Computed values

potassium niobium oxide (#221) by PBEsol -> calculated band gap 1.51 eV
Rb₄HCl₃ (#123) by PBE -> direction-averaged hole mass m_h (harmonic mean) 2.142 m0
MgCu₃O₄ (#215) by PBEsol (remark: doubtful: it includes the strain energy of another functional's geometry) -> E_form -0.98 eV per atom
Sr₂TiHfO₆ (#99) by MACE-MPA-0 (machine-learned potential) -> atomic volume 13.4 Å^3/atom
InAlO₃ (#161), (0001) biaxial strain, ε = +2% by GLLB-SC -> calculated lowest direct band-gap energy E_dir 4.388 eV
ordered Ta₀.₅Nb₀.₅Co₂ (#216), ferromagnetic (001) sheets with alternating magnetization by PBE -> density of states within about 0.2 eV of the Fermi energy 1.541 states/eV per atom, largest local magnetic moment (spin contribution) 0.000 Bohr magnetons
ordered Sn₀.₅Ge₀.₅ (#186), -1.6% uniaxial deformation along [112̄0] by PET-OMat-S (machine-learned potential) -> strain energy 1.806 meV atom⁻¹, uniaxial stress (+ tensile, − compressive) -1.184 GPa
GaSn11 (Cm), -0.8% biaxial strain in the (001) plane by MACE-MPA-0 (machine-learned potential) -> strain energy 0.809 meV atom⁻¹, average in-plane stress (σ_xx + σ_yy)/2 (tensile > 0) -0.616 GPa
Ni₃Au (#44), (010) biaxial strain, ε = +1% by PBEsol -> maximum first-shell bond length around gold 2.694 Å, out-of-plane strain normal to (010) -0.821 %
Sr₂NbSnO₆ (#123) by PBE -> density of states within about 0.2 eV of the Fermi energy 0.330 states/eV per atom
ZrGeSiO₆ (#3), at 5 gigapascals by r²SCAN -> a-axis length 5.207 Å, length of lattice vector b 6.083 Å, c-axis lattice parameter 5.540 Å, D_calc 3.070 g/cm³, mean nearest-neighbor separation 1.676 Å, min. O–1NN distance 1.599 Å
HfW₂VN₂ (#99) by PBEsol -> density of states within about 0.2 eV of the Fermi energy 0.411 states/eV per atom
Mn₂TeO₆ (#136), -1% uniaxial deformation along [110] by MACE-MPA-0 (machine-learned potential) -> atomic volume 11.5 Å^3/atom
α-tin monoselenide, +0.75% uniaxial deformation along [010] by PBE0@PBE (remark: doubtful: the k-points may have missed a band edge, or a crossing of bands) -> calculated band gap 1.76 eV; vs experimental value: unstrained SnSe (orthorhombic, Pnma): band gap 0.9 eV
FeRuP (#38) by MACE-MPA-0 (machine-learned potential) (remark: without LO-TO splitting) -> highest optical phonon frequency at Γ 420 1/cm
SrAl₃Ga (#67) by PBE+D3(BJ) (remark: doubtful: it includes the strain energy of another functional's geometry) -> E_form -0.26 eV per atom